Calculations on the reaction C4H7O* + H2O → butanal + OH* at a full inhibitor layer of butanal (bound by butanal → C4H7O* + ½ H2; 3.8 per nm²) on pristine Ru(0001) (1.57 nm² supercell, gas pressure 10 Pa) with transition-state theory on r²SCAN+rVV10 (remark: this method missed its lab check on layers' densities and losses) yield a log10 of the rate constant of the reverse reaction in s⁻¹ at 250 °C of 11.6, an Arrhenius desorption energy E_des of the gaseous product, T = 250 °C of 0.83 eV, a log10 of the pre-exponential of the product desorption step in s⁻¹ at 250 °C of 18.8, a decadic logarithm of the rate constant for release of the gaseous product from the surface in s⁻¹ at 250 °C of 10.8 and a log10 of the reactive sticking probability at 250 °C of -4.9.
Calculations on B2 Nb1 Ni1 (Pnma) (at the r2SCAN equilibrium geometry, lattice constants ordered b < a < c) with LAK yield a ballistic conductance per unit area across the (001) plane of 0.188 ×10¹⁵ S/m², a ballistic conductance per unit area across the (100) plane of 0.433 ×10¹⁵ S/m², a ballistic conductance per unit area across the (010) plane of 0.365 ×10¹⁵ S/m², a ballistic conductance per unit area across the (110) plane of 0.351 ×10¹⁵ S/m², a ballistic conductance per unit area across the (101) plane of 0.372 ×10¹⁵ S/m² and a ballistic conductance per unit area across the (011) plane of 0.347 ×10¹⁵ S/m².
Calculations on the gas-phase silylation Pt(CH3)2(cod) + Si2H6 → Pt(SiH3)(CH3)(cod) + SiH3CH3 (cod: 1,5-cyclooctadiene) with r²SCAN-D4//ωB97X-D3(BJ) (remark: not checked against measurements) yield an enthalpy of the singlet transition state for step 2 of 2 relative to the separated reactants at 298 K of 27.1 kJ/mol.
With rev-vdW-DF2, we obtain for an ordered monolayer of the aminosilane C16H21NSi (O-H* + R-SiMe2(NMe2) → O-SiMe2R* + HNMe2, R = biphenyl-4-yl) on α-quartz SiO₂(0001) surface with a geminal silanol density of 9.7 nm⁻² (remark: this kind of calculation missed its lab check; at one density or more, includes a rearrangement of the surface) an optimal packing density among 1.95, 2.44 and 3.25 (lowest energy per molecule) of 1.95 molecules/nm².
Calculations on the reaction Ti-O + HF → Ti-F + H-O of one molecule with one Ti-O bond in TiO₂ in non-crystalline form (one scissile bond of 1.78 Å selected for a low-lying transition state, with 5 O around the target Ti and 2 Ti around the leaving O, whose other bond is at 131° to it) with transition-state theory on r²SCAN+rVV10 (remark: not checked against measurements; a learned potential made the glass; other bonds change too; may be several orders of magnitude too high; the search is unsure in glasses with a metal; includes the molecule's move from another atom, where it may react more easily; the attacked bond doesn't fully break; no tunnelling or back reaction) yield a log10 of the first-order rate constant in s⁻¹ at 25 °C for a molecule adjacent to the bond of 11.6.
With HSE06 on r²SCAN+rVV10 geometries, we obtain for Pca2₁ ZrO₂ with Gd on 3.12% and Ta on 3.12% of the cation sites (no applied stress, Zr₃₀GdTaO₆₄ quasirandom supercell (one configuration), homogeneous reversal via polar-spacer layer interchange) (remark: not checked against measurements; the band's highest image may be no saddle; may be too low, as this method's own top may lie elsewhere; another path to the same state is lower) a ΔEsw (switching barrier) of 36.9 meV per formula unit.
With rev-vdW-DF2//r²SCAN+rVV10, we obtain for the reaction 1/2 O2(g) → O(surface) on initially bare diamond(100), with symmetric dimers (2×1), after adsorbing 4.0 O per nm² (1.01 nm² cell) (remark: r2SCAN+rVV10 missed its lab check on metals; a rebuilt layer, which a real surface needn't reach; its electronic state is in doubt; r2SCAN+rVV10's magnetism here may be an artefact) a mean reaction energy between zero coverage and this coverage of -2.86 eV and an average reaction energy from 1.0 per nm² to this coverage of -3.08 eV.
With LAK on r²SCAN geometries, we obtain for an In atom (neighbours O at 2.05, 2.06, 2.19, 2.24 and 2.30 Å; nearest metal Zn at 3.06 Å; 4.37 Å from the defect) at an O vacancy (charge +1; the missing O was bonded to 1 Ga and 2 Zn; nearest metals Ga at 1.8 Å, Zn at 2.0 Å, Zn at 2.3 Å, Zn at 3.1 Å and Zn at 3.1 Å) in amorphous In-Ga-Zn-O (In:Ga:Zn = 1:1:4) (remark: not checked against measurements; a learned potential made the glass; the isotropic part lacks core polarization; this form is never the stable one in HSE06) an isotropic part of the ¹¹⁵In hyperfine tensor of 44.1 MHz, a principal ¹¹⁵In hyperfine coupling constant of least magnitude of 41.9 MHz, an A_mid(¹¹⁵In) (hyperfine principal value of intermediate magnitude) of 42.1 MHz and a principal value of A(¹¹⁵In) with the largest magnitude of 48.2 MHz.